Compound & Space group & System & Method & Result & expt. \\
\hline
monoclinic Sc₂AlN₃ (scandium aluminum nitride) & #12 & 39% unlike-species pairs, C2/m ordering & PBEsol & density 4.281 g cm⁻³; average nearest-neighbor distance ⟨d_NN⟩ 2.116 Å; unit-cell edge length a 10.20 Å; cell length b 3.080 Å; unit-cell parameter c 8.680 Å; angle between the a and c axes of the conventional cell 115.3 deg & - \\
tetragonal ordered In₀.₅Sc₀.₅N & #123 & - & PBE & density 6.331 g cm⁻³; average nearest-neighbor distance ⟨d_NN⟩ 2.300 Å; unit-cell edge length a 3.253 Å; unit-cell parameter c 4.654 Å; average In-site bond length (6 nearest neighbors) 2.309 Å & - \\
YAl2N3 & P-3m1 & - & PBE & density 4.865 g cm⁻³; average nearest-neighbor distance ⟨d_NN⟩ 2.154 Å; unit-cell edge length a 3.106 Å; unit-cell parameter c 7.554 Å; average Al-site bond length (6 nearest neighbors) 2.126 Å & - \\
monoclinic Hf₃Si₃N₈ & #6 & - & PBE & density 6.382 g cm⁻³; average nearest-neighbor distance ⟨d_NN⟩ 1.828 Å; unit-cell edge length a 8.171 Å; cell length b 3.169 Å; unit-cell parameter c 8.228 Å; angle between the a and c axes of the conventional cell 116.7 deg & - \\
monoclinic Pd₃CoGeSi₃ & #6 & - & PBE & density 7.640 g cm⁻³; average nearest-neighbor distance ⟨d_NN⟩ 2.400 Å; unit-cell edge length a 5.610 Å; cell length b 3.375 Å; unit-cell parameter c 6.143 Å; angle between the a and c axes of the conventional cell 90.48 deg & - \\
tetragonal Pb₄SnS₅ (lead tin sulfide) & #139 & - & PBEsol & density 7.278 g cm⁻³; average nearest-neighbor distance ⟨d_NN⟩ 2.907 Å; unit-cell edge length a 4.150 Å; unit-cell parameter c 29.35 Å; average S-site bond length (6 nearest neighbors) 2.935 Å & - \\
B1 aluminum antimonide & - & - & PBE & density 5.197 g cm⁻³; average nearest-neighbor distance ⟨d_NN⟩ 2.875 Å; unit-cell edge length a 5.750 Å; average Al-site bond length (6 nearest neighbors) 2.875 Å & AlSb (F-43m): density = 4.18 g/cm³ (solid at its melting point) \\
CsCl-type YZn & - & - & PBEsol & density 5.874 g cm⁻³; average nearest-neighbor distance ⟨d_NN⟩ 3.048 Å; unit-cell edge length a 3.520 Å; average Zn-site bond length (8 nearest neighbors) 3.048 Å & a = 3.577 Å (CsCl type, 298 K) \\
rhombohedral Ti₃Mo₃Cu₇ intermetallic & #160 & - & r²SCAN & density 8.335 g cm⁻³; average nearest-neighbor distance ⟨d_NN⟩ 2.505 Å; unit-cell edge length a 4.795 Å; unit-cell parameter c 26.30 Å; mean distance between the Cu site and its first-shell neighbors 2.603 Å & - \\
monoclinic Ta₂W₂SeTe₇ & #6 & - & rev-vdW-DF2 & density 9.229 g cm⁻³; average nearest-neighbor distance ⟨d_NN⟩ 2.702 Å; unit-cell edge length a 6.192 Å; cell length b 3.579 Å; unit-cell parameter c 13.82 Å; angle between the a and c axes of the conventional cell 90.40 deg & - \\
trigonal RuZrTiN₃ (ruthenium zirconium titanium nitride) & #156 & - & PBEsol & density 7.694 g cm⁻³; average nearest-neighbor distance ⟨d_NN⟩ 2.145 Å; unit-cell edge length a 3.185 Å; unit-cell parameter c 6.930 Å; average Ru-site bond length (6 nearest neighbors) 2.107 Å & - \\
TaSSe & R3m & - & r2SCAN+D3(BJ) & density 7.815 g cm⁻³; average nearest-neighbor distance ⟨d_NN⟩ 2.508 Å; unit-cell edge length a 3.385 Å; unit-cell parameter c 18.75 Å; average Ta-site bond length (6 nearest neighbors) 2.530 Å & - \\